Calculated properties

Within PBE, V3Fe3Ga2C2 in P-4m2 is found to have a volume of 12 Å³ per atom. Within PBEsol, HfP2S6 in Fdd2 (+0.5% biaxial strain in the (001) plane) is found to have a volume of 27 Å³ per atom. Within r²SCAN, ordered Cd0.5Zn0.5Te in R3m is found to have a volume of 32 Å³ per atom. Within PET-MAD-S 1.6 (machine-learned potential), CsTlBr2 in P-3m1 is found to have a volume of 43 Å³ per atom. Ba2ZrTiO6 in Fm-3m (-1% uniaxial strain along [110]) was studied in LDA, where its volume equals 13 Å³ per atom. EuZnAlP2 in P21/m was studied in SevenNet-l3i5 (machine-learned potential) (remark: doubtful: it relaxed to a cell whose proportions differ from the given one's by over 8%), where its volume equals 20 Å³ per atom. FePd3 in Pmmm was studied in WC, where its volume equals 14 Å³ per atom. Ti2CuAl in P4/mmm was studied in PET-OMAD-S (machine-learned potential), where its volume equals 15 Å³ per atom.